DFT results

Ag$_{2}$NaInI$_{4}$ (P2/m); r2SCAN; minimum optical phonon frequency ω$_{min}$ at the Γ point (imaginary modes negative): 20.96 cm-1; average ε$_{∞}$: 5.819; direction-averaged n(0): 2.412
MgVO$_{3}$ (Cmcm), uniaxially strained by -1% along [001]; HSE06; minimum optical phonon frequency ω$_{min}$ at the Γ point (imaginary modes negative): 101.8 cm-1
Cs$_{3}$CuF$_{6}$ (P-1), 4 GPa; r2SCAN; minimum optical phonon frequency ω$_{min}$ at the Γ point (imaginary modes negative): 41.96 cm-1
γ-Ni$_{2}$SiO$_{4}$, +1.6% biaxial strain in (110), no Poisson relaxation; PBEsol; minimum optical phonon frequency ω$_{min}$ at the Γ point (imaginary modes negative): 151.1 cm-1
CdHgZnTe$_{3}$ (Imm2); Stillinger-Weber (force field); minimum optical phonon frequency ω$_{min}$ at the Γ point (imaginary modes negative): 48.48 cm-1
ordered Sc$_{0.25}$In$_{0.5}$Al$_{0.25}$N (R3m); MACE-MPA-0 (machine-learned potential); minimum optical phonon frequency ω$_{min}$ at the Γ point (imaginary modes negative): 90.31 cm-1
MoAl$_{2}$ (P2/m); PET-MAD-S 1.6 (machine-learned potential); minimum optical phonon frequency ω$_{min}$ at the Γ point (imaginary modes negative): 50.08 cm-1
ordered MoS$_{0.5}$SeTe$_{0.5}$ (Pm); rVV10; minimum optical phonon frequency ω$_{min}$ at the Γ point (imaginary modes negative): 99.00 cm-1
Ba$_{2}$OsBiO$_{6}$ (R-3), 3 GPa; PBEsol (remark: not the ground state); minimum optical phonon frequency ω$_{min}$ at the Γ point (imaginary modes negative): 45.75 cm-1
delafossite CuGaO$_{2}$; r²SCAN+D3(BJ)-ATM; minimum optical phonon frequency ω$_{min}$ at the Γ point (imaginary modes negative): 132.3 cm-1; average ε$_{∞}$: 5.487; direction-averaged n(0): 2.342; refractive index difference n$_{e}$ − n$_{o}$: -0.313
Ag$_{2}$CuSnS$_{4}$ (I-4); HSE06; minimum optical phonon frequency ω$_{min}$ at the Γ point (imaginary modes negative): 49.43 cm-1
MgScInZn (Pmmm); PBEsol; minimum optical phonon frequency ω$_{min}$ at the Γ point (imaginary modes negative): 93.25 cm-1
Zr$_{2}$RuIn (P4/mmm), 16 GPa; r2SCAN; minimum optical phonon frequency ω$_{min}$ at the Γ point (imaginary modes negative): 104.7 cm-1
CaMgZn$_{2}$Ga (I-4m2); PET-MAD-S 1.6 (machine-learned potential); minimum optical phonon frequency ω$_{min}$ at the Γ point (imaginary modes negative): 104.9 cm-1
In5Ga2P5As2 (R3m); r2SCAN; minimum optical phonon frequency ω$_{min}$ at the Γ point (imaginary modes negative): 31.01 cm-1
ordered AlAs$_{0.2}$Sb$_{0.8}$ (Imm2); PET-OMAD-S+D3(BJ) (machine-learned potential); minimum optical phonon frequency ω$_{min}$ at the Γ point (imaginary modes negative): 50.68 cm-1; lattice thermal conductivity at 300 K, averaged over x, y and z: 22.83 W/m-K; isotopically pure lattice thermal conductivity κ$_{pure}$ at 300 K, averaged over x, y and z: 23.12 W/m-K
wurtzite GaN (P63mc); WC; minimum optical phonon frequency ω$_{min}$ at the Γ point (imaginary modes negative): 137.1 cm-1
FeCo$_{2}$Mg$_{4}$ (I4/mmm), at the lattice parameters of FeCo$_{2}$Al$_{4}$; r2SCAN (remark: doubtful); minimum optical phonon frequency ω$_{min}$ at the Γ point (imaginary modes negative): -96.41 cm-1
ordered In$_{0.6}$Ga$_{0.4}$P$_{0.8}$As$_{0.2}$ (Imm2); HSE06; minimum optical phonon frequency ω$_{min}$ at the Γ point (imaginary modes negative): 54.60 cm-1
RuSn$_{2}$ (I4/mcm), +2% (110) biaxial strain; r2SCAN; minimum optical phonon frequency ω$_{min}$ at the Γ point (imaginary modes negative): 71.82 cm-1
HfNi$_{2}$Si$_{2}$ (I4/mmm); PET-OMat-S (machine-learned potential); minimum optical phonon frequency ω$_{min}$ at the Γ point (imaginary modes negative): 132.2 cm-1
Sc$_{4}$GaAs$_{5}$ (Imm2), at the lattice parameters of In$_{4}$GaAs$_{5}$; r2SCAN; minimum optical phonon frequency ω$_{min}$ at the Γ point (imaginary modes negative): 38.33 cm-1
Ta$_{2}$Au$_{2}$In (I4/mmm); PBEsol; minimum optical phonon frequency ω$_{min}$ at the Γ point (imaginary modes negative): 63.89 cm-1
Ag$_{2}$HgGeSSe$_{3}$ (Cm), +0.5% (001) biaxial strain; PET-OMAD-S (machine-learned potential); minimum optical phonon frequency ω$_{min}$ at the Γ point (imaginary modes negative): 19.64 cm-1
ordered NaBa$_{0.5}$Sr$_{0.5}$Sb (P-4m2); r2SCAN; minimum optical phonon frequency ω$_{min}$ at the Γ point (imaginary modes negative): 52.97 cm-1
tetragonal BaO2 (I4/mmm), -1% uniaxial strain along [100]; r2SCAN; minimum optical phonon frequency ω$_{min}$ at the Γ point (imaginary modes negative): 173.0 cm-1
NbO$_{2}$ (Pa-3); PBEsol; minimum optical phonon frequency ω$_{min}$ at the Γ point (imaginary modes negative): -161.5 cm-1
Sc$_{3}$SnTe$_{2}$ (Immm); r2SCAN; minimum optical phonon frequency ω$_{min}$ at the Γ point (imaginary modes negative): 68.65 cm-1
ordered Cs$_{0.4}$Rb$_{0.6}$H (C2/m); PBEsol; minimum optical phonon frequency ω$_{min}$ at the Γ point (imaginary modes negative): 23.37 cm-1; average ε$_{∞}$: 3.075; direction-averaged n(0): 1.754
VTiSiC$_{3}$ (P3m1), 3 GPa; PBEsol; minimum optical phonon frequency ω$_{min}$ at the Γ point (imaginary modes negative): 93.79 cm-1
Hf$_{4}$NbMoC$_{6}$ (C2/m); PET-OMat-S (machine-learned potential); minimum optical phonon frequency ω$_{min}$ at the Γ point (imaginary modes negative): 97.67 cm-1
β-Ga$_{2}$O$_{3}$ (C2/m), -4.5% (001) biaxial strain; PBEsol; minimum optical phonon frequency ω$_{min}$ at the Γ point (imaginary modes negative): 98.73 cm-1; lattice thermal conductivity at 300 K, averaged over x, y and z: 17.80 W/m-K; isotopically pure lattice thermal conductivity κ$_{pure}$ at 300 K, averaged over x, y and z: 18.01 W/m-K; vs measured: unstrained Ga2O3 (β, C2/m): thermal conductivity = 21 W/(m K)